First-principles data

crystal, space group, functional, result
Mg4Pd2CuAu, R-3m, r2SCAN, bulk modulus 94 GPa
Ca2Ni4ZnSn3, P-4m2, r2SCAN, interband part of Im ε(ω) at a photon energy of 0.5 eV 76; interband part of Im ε(ω) at a photon energy of 0.75 eV 39; interband part of Im ε(ω) at a photon energy of 1 eV 26; interband part of Im ε(ω) at a photon energy of 1.25 eV 17; interband part of Im ε(ω) at a photon energy of 1.5 eV 16; interband part of Im ε(ω) at a photon energy of 2 eV 11
Li4RuTcO6, C2, r2SCAN, Curie–Weiss temperature -238 K
CuAu6Al2, Fmmm, r2SCAN, distance between the nearest gold and aluminum atoms 2.63 Å; distance between the nearest copper and gold atoms 2.70 Å